Calculated properties

r2SCAN+rVV10 gives zinc blende Al0.75Sc0.25N with Y on 12.5% of the cation sites (stress-free, one quasi-random Al30Sc12Y6N48 cell) an effective number of nearest neighbors of N of 3.7 and a mean bond length of nitrogen atoms of 1.968 angstrom.